First-principles data

r²SCAN predicts that the (112) facet of orthorhombic TaMnP in Pnma, orthorhombic (outermost layer MnP2, subsurface Ta) has a specific surface energy of 1.90 J m-2.

r²SCAN gives the (10-14) surface of AgCrSe2 in R3m (ending in half a plane of Ag over Se, from the bulk band edges) an IP of 5.23 eV.